First-principles data

DFT-PBE predicts that a neutral O vacancy defect (Va$_\text{O}$) (5-fold site) in MgO$_{6}$V$_{2}$ (space group C2/m, monoclinic) (27-atom supercell) has a mean outward shift of the defect site's first shell of neighbours of -0.063 Å and a largest shift of a host atom of 0.369 Å.
r2SCAN+SOC predicts that B substituting for C (next to 6 Hf) in HfNbAlC (space group P-3m1) (1 in 8) (remark: doubtful: it includes the strain energy of another functional's geometry) has a substitution energy of 1.6 eV.
DFT-r2SCAN gives Hg$_{2}$STe$_{2}$Zn (space group Cm, monoclinic) a shear modulus (Hill average) of 17.53 GPa, a Young's modulus (Hill average) of 46.89 GPa, a highest zone-centre vibration of the computed cell of 291.4 cm⁻¹, an energy of mixing from Hg2ZnTe3 and Hg2ZnS3 in the Imm2 structure of 19.10 meV/atom, a Poisson's ratio (Hill average) of 0.337 and a longitudinal speed of sound in a polycrystal of 3.188 km/s.
r2SCAN+D3(BJ)-ATM gives P at the C position (P$_\text{C}$) (site 2 of 6) in C$_{2}$SiTi (space group P3m1, trigonal) (1/24 substitution) (remark: doubtful: it includes the strain energy of another functional's geometry) a substitution energy of 1.4 eV.
HSE06@PBE predicts that CuPt-ordered In$_{0.5}$Ga$_{0.5}$P (space group R3m, rhombohedral) has a calculated band gap of 1.2 eV. In experiments on In0.5Ga0.5P (R3m), the band gap is 1.8 eV (CuPt-ordered, 298 K, spontaneously ordered sample, approximate value).
PBE+D4 gives a (110)-oriented AsLiSe$_{2}$ surface (space group C2/m, monoclinic) (21.6 Å slab) (remark: doubtful: it includes the strain energy of another functional's geometry) a surface energy of 0.3 J/m2.
MACE-MPA-0 (machine-learned potential) predicts that Si$_{4}$TiW (space group F222, orthorhombic) has a lowest optical phonon at the zone centre (negative if imaginary) of 149.4 cm⁻¹.
DFT-PBEsol gives the neutral O self-interstitial (O$_\text{i}$) in alpha-cristobalite O$_{2}$Si (24-atom supercell) a largest shift of a host atom of 0.643 Å.
PET-OMat-S (machine-learned potential) gives HfN$_{2}$Nb (space group P$\bar{3}$m1, trigonal) (remark: without LO-TO splitting) a top optical phonon of 648 cm-1.
DFT-PBE predicts that Hf$_{2}$O$_{12}$Pb$_{4}$SnZr (space group Amm2, orthorhombic) (remark: doubtful: it includes the strain energy of another functional's geometry) has an energy of mixing from Pb2HfZrO6 and Pb2HfSnO6 in the Pmm2 structure of -6.970 meV/atom.
DFT-PBEsol gives W at the Re position (W$_\text{Re}$) in CsO$_{4}$Re (space group Fddd, orthorhombic) (1/4 substitution) a lattice constant c of 14.65 Å and a change in volume per atom of 0.484 %.
DFT-r2SCAN predicts that Al$_{5}$InN$_{6}$ (space group P31m, trigonal) has a highest zone-centre vibration of the computed cell of 775.0 cm⁻¹ and an energy of mixing from AlN and InN in the P63mc structure of 22.06 meV/atom.